Simulation summary

hydroxylated monoclinic HfO2(-111), with 2.3 terminal OH, 2.3 bridging OH and 2.3 H2O per nm², surface Hf atom (bonded to 7 O, and to F of the adsorbate; 2.4 Å below the adsorbate-free surface's top heavy atom) beside reacted F2 (split into 2 × F (on Hf)), coverage 0.76 per nm² / r2SCAN+rVV10 (remark: other products may be lower) / shortest bond length Hf-O 2.02 Å / longest bond length Hf-O 2.61 Å / bond length Hf-F (to the adsorbate) 2.09 Å